First-principles data

Hf₂ZrNi₄Si₄ (#71), temperature: 300; Boltzmann equation in r2SCAN (remark: without scattering by electrons; metallic, and in good metals electrons carry most of the heat; the lattice part leaves out scattering by electrons, so may be too high); average κL at 300 K (BTE, r2SCAN): 13.15 W/m·K; lattice thermal conductivity along the least conductive direction at 300 K (BTE, r2SCAN): 10.53 W/m·K; lattice thermal conductivity anisotropy ratio κ_max/κ_min at 300 K (BTE, r2SCAN): 1.41
Hf₆NiAl₂ (#189), temperature: 300; Boltzmann equation in r2SCAN (remark: without scattering by electrons; metallic, and in good metals electrons carry most of the heat; the lattice part leaves out scattering by electrons, so may be too high); average κL at 300 K (BTE, r2SCAN): 3.23 W/m·K; lattice thermal conductivity along the least conductive direction at 300 K (BTE, r2SCAN): 3.23 W/m·K; lattice thermal conductivity anisotropy ratio κ_max/κ_min at 300 K (BTE, r2SCAN): 1.01
V₃CP (#63), temperature: 300; Boltzmann equation in r2SCAN (remark: without scattering by electrons; metallic, and in good metals electrons carry most of the heat; the lattice part leaves out scattering by electrons, so may be too high); average κL at 300 K (BTE, r2SCAN): 14.56 W/m·K; lattice thermal conductivity along the least conductive direction at 300 K (BTE, r2SCAN): 8.44 W/m·K; lattice thermal conductivity anisotropy ratio κ_max/κ_min at 300 K (BTE, r2SCAN): 2.10
NiOsO₄ (#65), temperature: 300; Boltzmann equation in r2SCAN (remark: without scattering by electrons or spins); average κL at 300 K (BTE, r2SCAN): 24.70 W/m·K; lattice thermal conductivity along the least conductive direction at 300 K (BTE, r2SCAN): 16.27 W/m·K; lattice thermal conductivity anisotropy ratio κ_max/κ_min at 300 K (BTE, r2SCAN): 2.29
MgTiNi (#129), temperature: 300; Boltzmann equation in r2SCAN (remark: without scattering by electrons; metallic, and in good metals electrons carry most of the heat; the lattice part leaves out scattering by electrons, so may be too high); average κL at 300 K (BTE, r2SCAN): 6.09 W/m·K; lattice thermal conductivity along the least conductive direction at 300 K (BTE, r2SCAN): 2.84 W/m·K; lattice thermal conductivity anisotropy ratio κ_max/κ_min at 300 K (BTE, r2SCAN): 2.71